Simulation summary

Ta<sub>3</sub>Mo<sub>4</sub> (R-3m, #166), (0001) facet, 13.0 Å slab; EAM (force field); surface energy γ: 2.68 J m-2
MnBi<sub>2</sub>Te<sub>4</sub> (P-1, #2), neutral bismuth on the tellurium site (Bi<sub>Te</sub>) (site 3 of 4), 28-atom simulation cell, with respect to the elemental phases; r2SCAN meta-GGA (remark: not the ground state); formation enthalpy: 1.08 eV
VCo<sub>2</sub>NiSi<sub>5</sub> (P3m1, #156); BEEF-vdW; theoretical bandgap energy: 0.00 eV
K<sub>4</sub>H<sub>2</sub>ClBr (P2/m, #10), neutral vacant bromine site (Va<sub>Br</sub>), 32-atom supercell; DFT-LDA (remark: doubtful); net spin magnetisation per cell: 0.000 μ_B; largest atomic spin magnetic moment: 0.000 μ_B
In<sub>7</sub>AlP<sub>7</sub>As (Pm, #6), neutral arsenic on the phosphorus site (As<sub>P</sub>) (site 2 of 7), 32-atom supercell; r2SCAN meta-GGA; avg. 1NN radial relaxation around the defect (+ outward, − inward): 0.052 angstrom; maximum change in position of a host atom: 0.076 angstrom
1T-tantalum disulfide (P-3m1, #164), substitutional platinum on the tantalum site (Pt<sub>Ta</sub>), 1 of 9 replaced; HSE12s+SOC; DOS within ~0.4 eV of E<sub>F</sub>: 0.364 states/eV per atom
BaH<sub>4</sub>O<sub>2</sub>Br<sub>2</sub> (C2/c, #15), substitutional sulfur on the oxygen site (S<sub>O</sub>), 1 of 16 replaced; HSE06 hybrid DFT; lattice parameter a: 10.58 angstrom; cell parameter along the b axis: 7.252 angstrom; cell length c: 8.533 angstrom; doped-site bond distance d<sub>avg</sub>, averaged over the 2 nearest neighbours: 1.354 angstrom; ΔV<sub>atom</sub>/V<sub>atom</sub>: 2.116 %
Pd<sub>3</sub>Zn<sub>2</sub>O<sub>8</sub> (C2/m, #12), (100) facet, 9.4 Å slab; rMS-RPBEl; E<sub>vac</sub> − E<sub>VBM</sub>: 6.45 eV
FrGaS<sub>2</sub> (C2/c, #15), (001) facet, 10.9 Å slab; r2SCAN meta-GGA; surface energy γ: 0.43 J m-2
LaNiO3 (R-3c), P substituting for Ni, 1 in 8; HSE06 hybrid DFT; substitution energy E<sub>sub</sub>: -11.30 eV
NaInGe<sub>2</sub>O<sub>6</sub> (C2/c, #15), neutral sodium on the indium site (Na<sub>In</sub>), 40-atom supercell; DFT (PBEsol); net spin magnetisation per cell: 2 μ_B; largest atomic spin magnetic moment: 0.373 μ_B
TaNb<sub>2</sub>W<sub>2</sub>Mo, (100) film, ≈10-Å-thick layer with the outermost Mo substituted by Co, indices in the ordered crystal's lattice basis; EV93; DOS within ~0.2 eV of E<sub>F</sub>: 1.002 states/eV per atom; spin polarisation of the electronic states near the Fermi level: -10.33 %; largest atomic spin magnetic moment: 1.374 μ_B
Al<sub>4</sub>CO<sub>4</sub> (aluminum tetraoxycarbide) (Cmc2<sub>1</sub>, #36), substitutional niobium on the aluminum site (Nb<sub>Al</sub>) (site 3 of 3), with 12.5% niobium; HSE06 hybrid DFT; lattice parameter a: 5.859 angstrom; cell parameter along the b axis: 8.532 angstrom; cell length c: 9.321 angstrom; doped-site bond distance d<sub>avg</sub>, averaged over the 4 nearest neighbours: 2.061 angstrom; ΔV<sub>atom</sub>/V<sub>atom</sub>: 4.428 %
SnIn<sub>2</sub>GeP<sub>4</sub> (Fmm2, #42), neutral indium on the tin site (In<sub>Sn</sub>), 32-atom supercell; DFT (PBEsol); DOS within ~0.4 eV of E<sub>F</sub>: 0.184 states/eV per atom
CaBe2Ge2-type CeNi<sub>2</sub>As<sub>2</sub>, (100) facet, 6.3 Å slab; HSE06 hybrid DFT (remark: doubtful: it includes the strain energy of another functional's geometry); surface energy γ: 1.12 J m-2
Ti<sub>2</sub>C (dititanium carbide) (I4<sub>1</sub>/amd, #141), substitutional lead on the titanium site (Pb<sub>Ti</sub>), 1 of 16 replaced; DFT-LDA (remark: doubtful: it includes the strain energy of another functional's geometry); substitution energy E<sub>sub</sub>: 3.42 eV
CdGa2SiAs4 (I-42m); DFT (PBEsol); θ<sub>D</sub> from elastic constants: 313.0 K
bcc silver; DFT (PBEsol); DOS within ~0.4 eV of E<sub>F</sub>: 0.274 states/eV per atom; elastic stiffness coefficient c<sub>11</sub>: 108.1 GPa; elastic stiffness coefficient c<sub>12</sub>: 118.9 GPa; elastic stiffness coefficient c<sub>44</sub>: 68.19 GPa
SrBiVO<sub>5</sub> (P-1, #2); HSE06 hybrid DFT; lattice parameter a: 5.878 angstrom; cell parameter along the b axis: 7.108 angstrom; cell length c: 7.199 angstrom
TiIr<sub>2</sub> (Cmmm, #65); PET-MAD-S 1.6 (machine-learned potential); formation enthalpy: -0.87 eV/atom
Y<sub>2</sub>O<sub>3</sub> (yttria), (001) film, thickness ~13 Å, Sc replacing the outermost Y atoms; DFT (PBEsol); average nearest-neighbor distance: 2.134 angstrom; z<sub>max</sub> − z<sub>min</sub> of the atomic positions: 11.43 angstrom; nearest-neighbor distance between a substituted site and the rest of the film: 1.960 angstrom
CsRbInBiI6 (R3); AM05 (remark: doubtful: it includes the strain energy of another functional's geometry); alloy formation enthalpy from the R3 parent compounds Cs<sub>2</sub>InBiI<sub>6</sub> and Rb<sub>2</sub>InBiI<sub>6</sub>: 0.809 meV atom⁻¹
NaAgCl<sub>6</sub> (P-1, #2), substitutional bromine on the chlorine site (Br<sub>Cl</sub>) (3-fold site), 1 of 24 replaced; HSE06+D3(BJ); substitution energy E<sub>sub</sub>: 0.11 eV
Mg<sub>3</sub>Ir<sub>2</sub>Ag (P4/mmm, #123), (110) facet, 6.7 Å slab; r2SCAN+rVV10; work function Φ: 4.42 eV